Computed values

Task: estimate the HSEsol result for AlCu2Sr2 [R-3m, #166] (-1.2% equibiaxial strain in (0001)).
Answer: calculated VBM–CBM gap 0.0 eV

Task: estimate the sX-LDA result for GaO3Sb [Pnma, #62].
Answer: calculated VBM–CBM gap 3.0 eV

Q: What does DFT (PBEsol) give for Co3MnSc2 [Cmmm, #65]?
A: The density is 6.681 g cm⁻³, the average nearest-neighbor distance ⟨d_NN⟩ is 2.522 Å, the unit cell dimension a is 4.162 Å, the lattice parameter b is 12.63 Å, the lattice parameter c is 3.043 Å and the average distance from the Co site to the atoms in its nearest-neighbour shell is 2.731 Å.

Q: What does HSE06 hybrid DFT give for Sc5HfN6 [C2/m] (-0.5% uniaxial strain along [100])?
A: The density of electronic states g(E) within roughly 0.4 eV on either side of the Fermi level is 0.103 states/eV per atom.

Q: What does PBEsol+DMFT give for Co2Mg3Y4 [P2/m, #10] (uniaxial [100] strain of -0.75%)?
A: The largest paramagnetic-state d-shell local moment at long times is 0.205 Bohr magnetons, the largest instantaneous d-electron local moment is 1.409 Bohr magnetons and the mass enhancement m*/m is 1.146.

Q: What does HSE06+D3 give for As2O3 [R3m] (-1% uniaxial strain along [1-100])?
A: The calculated VBM–CBM gap is 4.6 eV.
Experimentally, unstrained As2O3 (phase not stated) has a band gap of 4.0 eV.

Q: What does r2SCAN+D3(BJ) give for NbPt3Se6Te2 [P3m1]?
A: The density of electronic states g(E) within roughly 0.4 eV on either side of the Fermi level is 0.421 states/eV per atom.

Q: What does DFT (PBEsol) give for Al4CoIrNi2 [Fmmm, #69]?
A: The atomic volume is 12 Å3/atom.